Calculated properties

According to DFT-PBE, LaYAl2O6 (lanthanum yttrium aluminum oxide) (R32) (remark: doubtful: the cell and its end members may not have kept one structure) has an enthalpy of mixing ΔH_mix from the R-3c end members YAlO3 and LaAlO3 of 14.74 meV per atom.